Computed values

r2SCAN with the gap of HSE06, with independent particles predicts that Y₆WO₁₂ in R3̄ has a highest principal refractive index n_max (λ → ∞) of 2.02 and a Wemple–DiDomenico oscillator energy of 9.2 eV.

r2SCAN with the gap of G0W0 from r2SCAN, with independent particles gives SrLaAl₃O₇ in Cmm2 (gap: G0W0) a highest principal refractive index n_max (λ → ∞) of 1.69 and a Wemple–DiDomenico oscillator energy of 12.8 eV.

r2SCAN+rVV10 with the gap of HSE06, with independent particles gives In4SeS3 in Pmn21 a highest principal refractive index n_max (λ → ∞) of 2.67 and a Wemple–DiDomenico oscillator energy of 4.4 eV.

r2SCAN with the gap of HSE06, with independent particles predicts that AlSe in R3m has a highest principal refractive index n_max (λ → ∞) of 2.57 and a Wemple–DiDomenico oscillator energy of 5.5 eV.

r2SCAN with the gap of HSE06, with independent particles gives chalcopyrite ZnGeAs₂ in I4̄2d a highest principal refractive index n_max (λ → ∞) of 3.51 and a Wemple–DiDomenico oscillator energy of 3.2 eV.

r2SCAN+rVV10 with the gap of HSE06, with independent particles gives Ba₄Zr₃S₁₀ in I4/mmm a highest principal refractive index n_max (λ → ∞) of 2.69 and a Wemple–DiDomenico oscillator energy of 4.2 eV.

r2SCAN with the gap of HSE06, with independent particles predicts that K₄BeAs₂ in R3̄m has a highest principal refractive index n_max (λ → ∞) of 2.39 and a Wemple–DiDomenico oscillator energy of 3.8 eV.

r2SCAN with the gap of HSE06, with independent particles gives Mg₃ZnTe₄ in I4̄2m a highest principal refractive index n_max (λ → ∞) of 2.37 and a Wemple–DiDomenico oscillator energy of 5.5 eV.